Simulation summary

| compound | space group | case | functional | largest atomic shift in the host crystal [angstrom] |
|---|---|---|---|---|
| Ca2PtNi3 | R-3m | neutral N interstitial, 24-atom cell | DFT-r2SCAN | 0.281 |